compound & space group & system & theory & remark & result \\
\hline
F atom loss from gaseous C3F3 to form CFCCF & - & parent molecule: trifluoropropargyl radical & r2SCAN-D4//ωB97X-D3(BJ) & not checked against measurements; a ground state's spin is unsure & bond dissociation energy D_0 5.07 eV \\
the gas-phase dissociative ionization e⁻ + TaCl4(OCH2CF3) → TaCl3(OCH2CF3) + Cl⁺ + 2 e⁻ & - & - & PBE0-D3(BJ)//ωB97X-D3(BJ) & not checked against measurements & 0 K thermochemical limit for the reaction 16.84 eV \\
removal of CO from gaseous AlCl3(CO) to leave AlCl3 & - & - & r2SCAN-D4//ωB97X-D3(BJ) & not checked against measurements & bond dissociation energy D_0 0.57 eV \\
low-density amorphous InGaZnO4 (5.24 g/cm³) & - & In atom (bonded to 6 O; 3.58 Å from the defect) at an O vacancy holding one H (charge +1; as H on metal; the missing O was bonded to 2 In and 1 Ga; nearest metals In at 2.0 Å, Ga at 2.0 Å, In at 2.1 Å, Ga at 3.0 Å and In at 3.5 Å) & HSE06 on r2SCAN geometries & such values missed their lab check, which had only other elements; a learned potential made the glass & indium-115 quadrupolar coupling C_Q 281 MHz \\
gaseous CuCl(OH2) & - & name: aquachlorocopper & r2SCAN-D4//ωB97X-D3(BJ) & not checked against measurements & vertical electron affinity (VEA) 0.58 eV; adiabatic electron affinity EA_ad (anion fragments into a weakly bound complex) 0.68 eV; vertical electron detachment energy of the weakly bound anionic fragment complex 2.16 eV \\
gas-phase dissociative ionization e⁻ + GeMe3(OAc) → GeMe2(OAc)⁺ + CH3 + 2 e⁻ & - & - & r2SCAN-D4//ωB97X-D3(BJ) & not checked against measurements & 0 K thermochemical limit for the reaction 8.92 eV \\
amorphous HfO2 & - & one H2 molecule, at one cell's bottleneck, in a ring of 4 Hf and 4 O atoms, centred 1.8 Å from the nearest atom of the undisturbed glass, closest contact H to O 1.74 Å & r2SCAN+rVV10 & not checked against measurements; a learned potential made the glass; for the intact gas, which may also react with the glass & activation energy for permeation, from the gas phase to the top of the easiest path through the glass 1.57 eV; diffusion activation energy ED (maximum along the most favourable pathway through the glass, measured from the most stable site) 1.62 eV; zero-point contribution to the permeation barrier 0.21 eV \\
In-Ga-Zn oxide (amorphous, 1:1:4 metal atomic ratio) & - & In atom (bonded to 5 O and 1 H; to 5 O without the defect; 2.21 Å from the defect) at interstitial H (charge -1; as H on metal; nearest metals Ga at 1.6 Å, In at 2.2 Å, Zn at 2.5 Å, In at 3.4 Å and Ga at 3.5 Å) & HSE06 on r2SCAN geometries & such values missed their lab check, which had only other elements; a learned potential made the glass; usually not the lowest form at this charge; includes a lasting rearrangement of the glass & indium-115 quadrupolar coupling C_Q -216 MHz \\
acid dissociation [Si(C4H5O6)(OH)3] ⇌ [Si(C4H4O6)(OH)3]⁻ + H⁺ in water & - & ligand, in any protonation state: L-tartrate & ωB97M-V/SMD//B3LYP-D4 with 12 explicit outer waters plus a DLPNO-CCSD(T) correction found without them & the same calculation in ωB97M-V/SMD missed its lab check; the method's mean absolute error on like measurements is 1.9 log units & dissociation constant (pKa, 25 °C) 3.9 \\
gaseous IrF2(OH)⁻ & - & anion of: difluoro(hydroxo)iridium & ωB97M-V//ωB97X-D3(BJ) & - & GS spin multiplicity 2 \\
complex of TiClI3 with AlCl2I formed when TiI4 and AlCl3 exchange ligands in the gas phase & - & spin-zero state & ωB97X-D3(BJ) & - & distance between the Al and I atoms that become bonded in the reaction 2.44 Å; Al–I Mayer BO (bond made in the reaction) 1.23 \\
aqueous-phase Si-H cleavage reaction between HCl and the SiH(SiH3)2-H cluster representing silicon & - & microsolvated by 3 additional H2O, c(preassociated etchant) = 1 mol/L, direct path without an adduct & LC-ωPBE-D3(BJ)/SMD//B3LYP-D4 & this method missed its lab check; the change with temperature is unreliable & base-10 logarithm of the per-bond Eyring rate in s⁻¹ at 80 °C and a pre-associated etchant concentration of 1 mol L⁻¹ -3.9 \\
t-ZrO2:Pb (P42/nmc) with 6.25% Pb on the cation sublattice and 3.12% charge-compensating V_O on the O sublattice & - & relaxed lattice parameters and positions (zero stress), one Zr30Pb2O62 SQS, no configurational averaging & DFT-LDA & the same calculation in r2SCAN+rVV10 missed its lab check & mean static relative permittivity at constant strain 40.5; minimum principal value of the static relative permittivity tensor at fixed strain 32.4; intermediate principal static κ at fixed strain 36.6; largest principal static dielectric constant at fixed strain 52.6 \\
In-Ga-Zn oxide (amorphous, 5:1:6 metal atomic ratio) & - & In atom (bonded to 6 O; to 5 O without the defect; 3.76 Å from the defect) at an O vacancy holding one H (charge -1; as H on metal; the missing O was bonded to 1 In, 1 Ga and 2 Zn; nearest metals Zn at 2.0 Å, In at 2.1 Å, Zn at 2.3 Å, Ga at 2.4 Å and Zn at 2.9 Å) & HSE06 on r2SCAN geometries & such values missed their lab check, which had only other elements; a learned potential made the glass; it may ionize in a larger cell; metals trap two of the electrons, and in HSE06 such forms are almost never as stable as charge +1; the sign means little, as η is near 1 & indium-115 quadrupolar coupling C_Q -181 MHz \\
reaction Ni(iPr-dad)2(g) + Si2H6(g) → NiSi2(s) + iPr-dad(g) + CH3CHCH2(g) + CH2CCH2(g) + 2 HCN(g) + 5 H2(g) & - & iPr-dad: 1,4-diisopropyl-1,4-diazabutadiene & optB88-vdW//rev-vdW-DF2 & this method missed its lab check, putting depositions too far uphill & electronic reaction energy ΔEr 5.17 eV; thermodynamic driving force as ΔG of reaction at 200 °C, each gas at 1 bar -1.38 eV; thermodynamic driving force as ΔG of reaction at 300 °C, each gas at 1 bar -2.55 eV; thermodynamic driving force as ΔG of reaction at 400 °C, each gas at 1 bar -3.72 eV \\
amorphous Al2O3 with 7.2 OH/nm² & - & MoO2Cl2 adsorbed on a full inhibitor layer of chlorotrimethylsilane (bound by SiMe3Cl + H* → SiC3H9* + HCl; 2.7 per nm²), less one molecule per cell,, 1.11 nm² periodic slab, gas held at 10 Pa & transition-state theory on ωB97M-V//r2SCAN+rVV10 & not checked against measurements; one patch of a glass that a learned potential made; the slab has a lower form; with estimated vibrations & log10 θ_mol,eq (fractional, non-reactive) at 400 °C -5.0 \\
gas-phase dissociative electron attachment e⁻ + ZrCp(NMe2)3 → Zr(NMe2)3⁻ + Cp & - & - & ωB97M-V//ωB97X-D3(BJ) & not checked against measurements & 0 K thermochemical limit for the reaction 4.12 eV \\
zinc-blende AlP & No. 216 & Ta_i & DD-RSH-CAM & a lower state may be missing; spin-orbit coupling matters here, and is left out; less sure for a partly filled d or f shell; a charge may not be stable; this method missed its lab check & (2+/3+) CTL above the VBM 0.04 eV; (2+/3+) CTL below the CBM 2.45 eV; (-/0) CTL above the VBM 2.44 eV; (-/0) CTL below the CBM 0.05 eV \\
electron-induced dipolar dissociation of gaseous SnH3(SH) into H⁻ and SnH2(SH)⁺ & - & - & PBE0-D3(BJ)//ωB97X-D3(BJ) & not checked against measurements & 0 K thermochemical limit for the reaction 9.69 eV \\
gaseous GaCl2(OiPr) & - & name: dichloro(isopropoxo)gallium & ωB97M-V//ωB97X-D3(BJ) & not checked against measurements; the ion is at best metastable & ionization energy (adiabatic) 9.63 eV \\
Hf0.5Zr0.5O2:Te (Pca2₁, Te on 12.5% of cation sites) & - & relaxed lattice parameters and positions (zero stress), one Hf14Zr14Te4O64 SQS, no configurational averaging & r2SCAN meta-GGA & not checked against measurements & a-axis lattice parameter 5.323 Å; cell length b 5.082 Å; c-axis lattice parameter 5.093 Å \\
clean (111) facet of Cu & - & inhibitor layer of pinacolborane (bound by HBpin → BC6H12O2* + ½ H2), 1.48 nm² periodic slab, molecular surface concentration 0.7 nm⁻² & r2SCAN+rVV10 & - & work function φ 4.07 eV \\
adsorbed NH2 on Al-terminated Al3Ta(110) & - & - & rev-vdW-DF2 & this method missed its lab check & reaction energy of formation from gaseous NH3 and gaseous H2 -1.20 eV \\
gaseous TeH & - & - & PBE0-D3(BJ) & spin-orbit coupling is treated only roughly & distance from the central Te to the ligand H atom 1.659 Å; IAO partial charge of the central Te atom 0.00 e; QTAIM charge on the central Te 0.21 e \\
amorphous In-Ga oxide (In:Ga = 1:2) & - & Ga atom (bonded to 5 O at 1.87 to 2.07 Å), defect-free, quenched sample 1 & HSE06 on r2SCAN geometries & such values missed their lab check; a learned potential made the glass & quadrupole interaction constant C_Q of the ⁷¹Ga nucleus 18.3 MHz \\
[GaCl6]³⁻ trianion in the aqueous phase & - & S = 0 state in an octahedral environment & ωB97M-V/SMD//B3LYP-D4 with no outer waters & - & Wiberg index for the gallium–chlorine bond 0.55 \\
isolated Pd⁰–Ba⁰ atom pair & - & lowest electronic state found, head-on collision, vs. center-of-mass energy & scalar-relativistic r2SCAN & not checked against measurements & closest-approach distance at 1 eV 1.865 Å; closest-approach distance at 3 eV 1.796 Å; closest-approach distance at 10 eV 1.651 Å; closest-approach distance at 30 eV 1.457 Å; closest-approach distance at 100 eV 1.208 Å; closest-approach distance at 300 eV 0.979 Å \\
otherwise H-passivated Ge(110) surface & - & reaction Br* + H* → HBr(g) (recombinative desorption) at two bonded surface atoms (Ge-Br and Ge-H), surface supercell of 1.36 nm² & HSE06-D3(BJ)//r2SCAN+rVV10 with a CCSD(T) cluster correction & not checked against measurements & reaction energy to the separated products 2.34 eV; ΔEr to the adsorbed product state, prior to desorption 2.00 eV; desorption energy E_des (gaseous product) 0.34 eV \\
bixbyite In2O3 & - & Fe_In, charge +2, spin 3/2, on the In site with 6 O at a mean 2.18 Å, about S6 symmetry, nucleus: In with 6 O at 2.17 to 2.23 Å, 5.07 Å from the atom with the most spin, mean of 6 alike & PBEsol on HSE06 geometries & - & CQ(¹¹⁵In) 153 MHz; spin density integrated over the atom's Voronoi cell 0.000 electrons \\
gas-phase dissociative attachment (e + W(OH)4 → OH + W(OH)3⁻) & - & - & PBE0-D3(BJ)//ωB97X-D3(BJ) & not checked against measurements & 0 K thermochemical limit for the reaction 3.47 eV \\
Si–H oxidation in Si(SiH3)2F–H (Si model cluster) by HO2⁻(aq) & - & 3 more waters included explicitly, 1 mol dm⁻³ etchant, oxidation proceeds stepwise & ωB97M-V/C-PCM//B3LYP-D4 & this method missed its lab check; no saddle was found, so a constrained structure stands in for it & Gibbs free energy change at 25 °C from the separated reactants to transition state 1 (Si-O bond-forming step) 21.2 kJ mol⁻¹ \\
wurtzite-type Al0.67Sc0.33N with lanthanum substituted on 12.5% of the cation sites & - & relaxed lattice parameters and positions (zero stress), one Al26Sc16La6N48 SQS, no configurational averaging & r2SCAN+rVV10 & - & vL along c at constant D 7.75 km s⁻¹ \\